DFT results

monoclinic LaBO<sub>3</sub> / DFT-r2SCAN / square root of the per-axis mean-square displacement (MSD) of La at 298 K: 0.076 angstrom / square root of the per-axis mean-square displacement (MSD) of B at 298 K: 0.081 angstrom / square root of the per-axis mean-square displacement (MSD) of O at 298 K: 0.105 angstrom
Ca<sub>2</sub>MnAs<sub>2</sub> (Cmc2<sub>1</sub>, No. 36) / DFT-r2SCAN / square root of the per-axis mean-square displacement (MSD) of Ca at 298 K: 0.106 angstrom / square root of the per-axis mean-square displacement (MSD) of Mn at 298 K: 0.098 angstrom / square root of the per-axis mean-square displacement (MSD) of As at 298 K: 0.095 angstrom